Simulation summary

- AsSI [#11]: r2SCAN+D3(BJ) calculated bandgap 1.54 eV
- ordered InTe₀.₅Se₀.₅ [#187]: HSE06+D3 calculated bandgap 0.72 eV
- SrAg₂P₄ [#139]: DFT-PBEsol electronic density of states near the Fermi level (within about 0.2 eV) 0.363 states/eV per atom, isotropic shear modulus μ (Hill approximation) 12.28 GPa, modulus of elasticity (Hill average) 34.88 GPa, elastic tensor component C11 115.3 GPa, elastic tensor component C12 40.93 GPa, elastic tensor component C13 61.97 GPa
- KLiSe [#129]: PET-OMAD-S (machine-learned potential) isotropic shear modulus μ (Hill approximation) 15.37 GPa, modulus of elasticity (Hill average) 38.18 GPa, elastic tensor component C11 48.68 GPa, elastic tensor component C12 11.34 GPa, elastic tensor component C13 16.54 GPa, elastic tensor component C33 36.36 GPa